β-Si3N4(0001) slab terminated by 6.0 NH2 and 6.0 NH per square nanometer of surface, surface N atom (bonded to 2 H, and to C of the adsorbate; 1.7 Å above the adsorbate-free surface's top heavy atom) beside reacted MeCHO (turned into C2H6NO (with NH2 from the slab, on Si)), coverage = 0.67/nm2 by r²SCAN on r²SCAN+rVV10 geometries (remark: other products may be lower) → Bader charge of N (ground state) -1.20 e, Bader charge of N (with the core hole, counting its charge) -1.21 e